Computed values

With r2SCAN, we obtain for La2Cu7Ga3 (space group P2/m) a unscreened plasma energy of free electrons of 4.60 eV, a least unscreened plasma energy over polarisations of 4.16 eV, a lowest plasmon of 13.53 eV, a plasmonic quality −ε1/ε2 at 633 nm of 0.50, a sunlight absorbed by an opaque piece of 36 % and a daylight through a 10 nm film of 32 %. Calculations on triclinic IrSi4P4 (space group P1, #1) with r2SCAN yield a unscreened plasma energy of free electrons of 3.04 eV, a least unscreened plasma energy over polarisations of 2.22 eV, a sunlight absorbed by an opaque piece of 61 %, a daylight through a 10 nm film of 67 %, a width of hyperbolic range of 0.00 eV and a mean interband ε2 from 800 to 2500 nm of 13. With r²SCAN+rVV10, we obtain for monoclinic CaLa2ScTe4 (space group P2/m, #10) a unscreened plasma energy of free electrons of 3.73 eV, a least unscreened plasma energy over polarisations of 3.48 eV, a lowest plasmon of 14.52 eV, a sunlight absorbed by an opaque piece of 59 %, a daylight through a 10 nm film of 80 % and a width of hyperbolic range of 0.00 eV. With r2SCAN, we obtain for tetragonal Sc2ZnAl2 (space group P4/mbm, #127) a unscreened plasma energy of free electrons of 3.04 eV, a least unscreened plasma energy over polarisations of 2.90 eV, a lowest plasmon of 13.89 eV, a plasmonic quality −ε1/ε2 at 633 nm of 0.13, a sunlight absorbed by an opaque piece of 42 % and a daylight through a 10 nm film of 23 %. Calculations on monoclinic Ni3GeP (space group Cm, #8) with r2SCAN yield a unscreened plasma energy of free electrons of 3.67 eV, a least unscreened plasma energy over polarisations of 3.01 eV, a lowest plasmon of 20.07 eV, a plasmonic quality −ε1/ε2 at 633 nm of 0.16, a sunlight absorbed by an opaque piece of 41 % and a daylight through a 10 nm film of 27 %. With r²SCAN+rVV10, we obtain for BaLa5S6 (space group C2/m) a unscreened plasma energy of free electrons of 4.63 eV, a least unscreened plasma energy over polarisations of 4.47 eV, a lowest plasmon of 11.45 eV, a plasmonic quality −ε1/ε2 at 633 nm of 0.69, a sunlight absorbed by an opaque piece of 42 % and a daylight through a 10 nm film of 76 %. Calculations on orthorhombic ordered Hf0.5Zr0.5Sn2 (space group Amm2, #38) with r2SCAN yield a unscreened plasma energy of free electrons of 3.29 eV, a least unscreened plasma energy over polarisations of 2.13 eV, a lowest plasmon of 15.10 eV, a sunlight absorbed by an opaque piece of 42 %, a daylight through a 10 nm film of 17 % and a width of hyperbolic range of 0.00 eV. With r2SCAN, we obtain for tetragonal Sr2RhPdN (space group P4/mmm, #123) a unscreened plasma energy of free electrons of 4.07 eV, a least unscreened plasma energy over polarisations of 1.42 eV, a lowest plasmon of 4.69 eV, a width of clear window above plasmon of 0.00 eV, a sunlight absorbed by an opaque piece of 45 % and a daylight through a 10 nm film of 34 %.